DFT results

Formula, Symmetry, Case, Method, Result
Sn2Ge3Si3, Cm, -, DFT-PBEsol, N(E) within ~0.2 eV of EF 0.063 states/eV per atom
CdHg5Se6, Pm, -, Stillinger-Weber (force field), average volume per atom 28 Å³/atom
Au2CuSn3, P63/mcm, -, DFT-PBEsol, wavenumber of the lowest-lying optical phonon at the Brillouin zone centre (negative if imaginary) 39.68 cm⁻¹
WReS4, P-6m2, at a pressure of 1.5 GPa, optB88-vdW, N(E) within ~0.2 eV of EF 0.633 states/eV per atom